DFT results

With PET-OMat-S (machine-learned potential), we obtain for a substitutional Zn impurity at the Ga site (Zn_{Ga}) (5-fold site) in CaNiGa6 (space group P4/mmm) (1 out of 24) a ΔE_sub of 0.1 eV.
Calculations on a substitutional As impurity at the S site (As_{S}) (site 3 of 3) in ZrSn2S3Se3 (space group P3m1) (1 out of 12) with rVV10 yield a ΔE_sub of 1.6 eV.
Calculations on In substituting for Si (site 4 of 5) in SnSi9 (space group Cm) (1 in 45) with BEEF-vdW (remark: doubtful: it includes the strain energy of another functional's geometry) yield a ΔE_sub of 1.2 eV.
Calculations on a substitutional Ti impurity at the Ta site (Ti_{Ta}) in TaIr (space group I41/amd) (1 out of 18) with r2SCAN+rVV10 yield a ΔE_sub of -0.6 eV.
Calculations on a substitutional Ga impurity at the Pt site (Ga_{Pt}) in bismuth platinate (space group Fd-3m) (1 out of 8) with HSE06 (remark: doubtful: it includes the strain energy of another functional's geometry) yield a ΔE_sub of -2.5 eV.
With r2SCAN, we obtain for a substitutional Hf impurity at the Ti site (Hf_{Ti}) in MAX-phase Ti2GaC (1 out of 16) a ΔE_sub of 0.2 eV.
With r2SCAN, we obtain for B substituting for Ni in Fe2Co3Pt2Ni (space group C2) (1 in 4) (remark: doubtful: it includes the strain energy of another functional's geometry) a ΔE_sub of 1.3 eV.
With PET-OMAD-S (machine-learned potential), we obtain for a substitutional In impurity at the Sn site (In_{Sn}) in A15 niobium-tin (space group Pm-3n) (1 out of 8) a ΔE_sub of 0.9 eV.